Computed values

Calculations on the reaction Cu(P(CH3)3)(acac)(g) + 7/2 O3(g) → Cu(s) + CH3C(O)CHCO(g) + P(CH3)3(g) + CO2(g) + 7/2 O2(g) + 3/2 H2O(g) (acac: acetylacetonate) with rev-vdW-DF2 (remark: this method missed its lab check, putting depositions too far uphill) yield an E_elec(products) − E_elec(reactants) of -10.44 eV, a ΔG at 200 °C with each gas at 1 bar of -13.02 eV, a ΔG at 300 °C with each gas at 1 bar of -13.54 eV and a ΔG at 400 °C with each gas at 1 bar of -14.05 eV.

With r2SCAN, we obtain for the polar Pca2₁ phase of ZrO2 with 3.12 cat.% La and 3.12 cat.% V (zero pressure, single Zr30LaVO64 SQS realization, uniform (no nucleation or domain walls) switching via Pbcm with through-plane O displacement past the cations) (remark: not checked against measurements) a transition-state energy for polarization switching, relative to the initial polar state of 136.2 meV per formula unit, an energy difference between the reversed and initial states at fixed dopant positions of -0.4 meV per formula unit and a Ps = ΔP/2 along the c axis of 73.7 μC/cm².

Calculations on the gas-phase reaction Rh(C5H5)(C4H6) + HBr → Rh(CH2CHCHCH2)Br + C5H6 with r2SCAN-D4//ωB97X-D3(BJ) (remark: the same calculation in ωB97M-V missed its lab check on transition metals' reaction enthalpies) yield a reaction enthalpy ΔHr (298 K) of 73.6 kJ mol⁻¹.

Calculations on F on N's site in a stack of amorphous HfO2 between TiN(001) electrodes (in the electrode's outer plane at interface 1, at a site bonded to 5 Ti, 8.6×10¹³ per cm²) with LAK (remark: one site in one model) yield a Bader partial charge of F of -0.88 e.